Computed values

aqueous cleavage of the Si-O bond of Si(CH2SiH3)(OH)2-OSiH3 (a cluster model of a low-k film or a silane's monolayer) by F⁻, 3 further explicit waters, etchant at 1 mol/L, associative path
functional: r²SCAN-D4/SMD//B3LYP-D4
remark: this method missed its lab check
Gibbs free energy barrier at 25 °C (largest rise from the reactants or any preceding minimum): 57.9 kJ/mol
log10(k_Eyring/s⁻¹) per bond at 25 °C with 1 mol/L etchant: 2.7

aqueous cleavage of the Sn-O bond of Sn(OH)3-OZn(OH)(H2O)2 (a cluster model of an oxide of In, Ga, Zn or Sn, such as IGZO or ITO) by water, 3 further explicit waters, in pure water, hydrolysis
functional: ωB97M-V/SMD//B3LYP-D4
remark: this method missed its lab check; the metal has fewer neighbors than in many solids, so may react far more easily than its film; the metal may hold too few waters; ωB97M-V's barriers on metals are below measured ones; forms with a further bridge, which can be much lower, were left out
Gibbs free energy barrier at 25 °C (largest rise from the reactants or any preceding minimum): 54.7 kJ/mol
log10 of the Eyring rate constant per bond (s⁻¹) in pure water at 25 °C: 3.2